| compound | symmetry | system | theory | result |
|---|---|---|---|---|
| Ti$_{5}$Ru$_{3}$(110) surface | P4/mmm, No. 123 | 8.6 Å thick film | HISS | density of states within about 0.2 eV of the Fermi level 0.427 states/eV per atom |
| Hf2CuGe | P21/m | - | PBEsol | density of states within about 0.2 eV of the Fermi level 0.782 states/eV per atom; shear modulus (Hill average) 68.82 GPa; Young's modulus (Hill average) 178.8 GPa; Poisson's ratio (Hill average) 0.299; longitudinal speed of sound in a polycrystal 4.500 km/s; transverse speed of sound in a polycrystal 2.411 km/s |